First-principles data

Calculations on Ca7Zr8Ge(BO3)16 (space group R3) with PBE0 yield a ρ_calc of 3.69 g/cm³ and an E_compound − E_competing phases of 32 meV atom⁻¹.

With r2SCAN, we obtain for Ga3SiCN3 (space group Pmn21) a ρ_calc of 5.47 g/cm³, an E_compound − E_competing phases of 70 meV atom⁻¹ and a cohesive energy Ec of 4.97 eV atom⁻¹.